Calculated properties

Calculations on Fe2MnGa (space group P4/mmm) with r2SCAN yield an interband ε2 (3 eV) of 11 and an interband ε2 (5 eV) of 7.3. With r2SCAN, we obtain for ZnRu2Mn (space group P4/mmm) an interband ε2 (3 eV) of 19 and an interband ε2 (5 eV) of 7.8.